First-principles data

H-saturated 4H-SiC(0001) with single-bilayer steps, reaction CH4(g) + H* → CH3* + H2(g) (exchange with a surface group; the two bonds swap partners) at a surface C atom at a step's edge, 2.62 nm² supercell
functional: r²SCAN+rVV10
interatomic distance of the newly created C-C bond in the reaction product: 1.56 Å

otherwise H-terminated diamond (111) surface, reaction C2H4(g) → C2H4* (addition to dangling bonds; one C atom bonds to the bare site) at a bare C atom, neighbouring C capped by H, 0.88 nm² simulation cell
functional: r²SCAN+rVV10
interatomic distance of the newly created C-C bond in the reaction product: 1.60 Å